First-principles data

methylated amorphous SiO$_2$ with 2.8 Si-CH$_3$/nm² and 1.4 OH/nm² (model of SiOCH), reaction EtOH → OEt* + H* (by O-H scission, opening one of the surface's Si-O bonds; EtOH = ethanol), simulation cell cross-section 1.45 nm² | r2SCAN+rVV10 (remark: not checked against measurements; one patch of a glass that a learned potential made; the slab may have a lower form) | reaction energy (from the separated reactants to the adsorbed products): -0.85 eV
rutile O$_2$Ti, $\mathrm{Ga_{Ti}}$, charge +1, spin 1, about Cs symmetry, nucleus: Ga with 6 O at 1.93 to 2.02 Å, part of the defect, 2.02 Å from the atom with the most spin | r2SCAN on HSE06 geometries (remark: the isotropic part lacks core polarization; in a test radical the isotropic part was over 25% off the all-electron value) | isotropic ⁶⁹Ga hyperfine coupling a: -59.8 MHz | axial ⁶⁹Ga hyperfine coupling b (A∥ = a + 2b): -0.34 MHz
gallium zinc oxide (amorphous, 1 Ga per 5 Zn), O atom (of those within 4 Å) whose 1s level changes most at an O vacancy holding one H (charge +1) | DFT (r2SCAN) (remark: such values missed their lab check; a learned potential made the glass; some sites include a lasting rearrangement of the glass) | size of the quadrupole coupling C_Q of ¹⁷O (mean over 6 sites): 4.05 MHz | size of the quadrupole coupling C_Q of ¹⁷O (lowest of 6 sites): 2.00 MHz | size of the quadrupole coupling C_Q of ¹⁷O (highest of 6 sites): 6.14 MHz | scatter (1σ) of the size of the quadrupole coupling C_Q of ¹⁷O (over 6 sites): 1.71 MHz
outward O diffusion step at the Al$_3$Sc(111) surface terminated by Al and Sc, O adlayer at 10.3 at./nm² (9 at./cell), only the most weakly held atom starting below the surface, from its energetically preferred site within a depth of 2.15 Å to its preferred surface site | RPBE on rescaled rev-vdW-DF2 geometries (remark: not checked against measurements; the layer reconstructs the surface, and other reconstructions may be lower) | overall barrier (without zero-point energy): 1.77 eV